Computed values

At the PBE0-D3(BJ)//ωB97X-D3(BJ) level, the gas-phase dissociative ionization e⁻ + Te(NMe2)2 → Te(NMe2) + NMe2⁺ + 2 e⁻ (remark: not checked against measurements; a ground state's spin is unsure; the ion is taken intact, though it has a lower isomer) shows a thermochemical onset at 0 K of 10.32 eV.

According to ωB97M-V//ωB97X-D3(BJ), the dissociative (e,2e) ionization of gas-phase PH(CF3) to CF3⁺ and neutral PH (remark: not checked against measurements) has a thermochemical onset at 0 K of 11.85 eV.

According to B2GP-PLYP-D3(BJ)//ωB97X-D3(BJ), the gas-phase dissociative electron attachment e⁻ + CH2FCN → CHFCN + H⁻ (parent molecule: fluoroacetonitrile) (remark: not checked against measurements) has a thermochemical onset at 0 K of 3.37 eV.

According to r2SCAN-D4//ωB97X-D3(BJ), the gas-phase dissociative ionization e⁻ + SiH3(NC4H8) → SiH3⁺ + NC4H8 + 2 e⁻ (ligand: pyrrolidino) (remark: not checked against measurements) has a thermochemical onset at 0 K of 11.73 eV.